- vertical MgAl2S4/antimonene heterostructure of monolayers: r2SCAN+rVV10 with HSE06 band edges (remark: this method failed a lab check: barrier for holes) VBM of antimonene relative to MgAl2S4 1.123 eV